Computed values

tetragonal CdAg2VS4 (space group I-4, tetragonal) | DFT-PBEsol | volume per atom: 21.9 Å3/atom
InSn2 (space group C2/m) | HISS (remark: doubtful: the k-mesh, or the interpolation on it, may be too coarse) | density of states within about 0.2 eV of the Fermi energy: 0.498 states/eV per atom | average vF: 10.86 10⁵ m/s
tetragonal Au2WS4 (space group I-42m, tetragonal) | DFT (LDA) | volume per atom: 21.3 Å3/atom
monoclinic Ba2Mg2TeSe3 (space group Pm, monoclinic) | DFT (r2SCAN) | one-third of the trace of the high-frequency dielectric tensor: 5.949 | polarization-averaged long-wavelength refractive index: 2.439
monoclinic TlNbOBr4 (space group C2, monoclinic), under +5.4% shear between [010] and [100] | hybrid DFT (HSE06) | theoretical Eg^dir: 2.098 eV
orthorhombic TaRuIrAl (space group Pmmm, orthorhombic) | LAK | volume per atom: 15.2 Å3/atom
Cu2InGaTe4 (space group I-4), at 8 GPa | DFT (r2SCAN) | frequency of the lowest Γ-point optical mode (negative values denote imaginary frequencies): 39.95 cm⁻¹
Cu2SnGeP4 (space group I-4) | BEEF-vdW | volume per atom: 20.7 Å3/atom